## low-density amorphous InGaZnO$_{4}$ (5.53 g/cm³), O atom (bonded to 2 In and 1 Ga at 1.84 to 2.13 Å), quenched structure 4, no defects
LAK on r²SCAN geometries results
remark: such values missed their lab check; a learned potential made the glass
electric quadrupole coupling constant C_Q of the O-17 nucleus: 4.26 MHz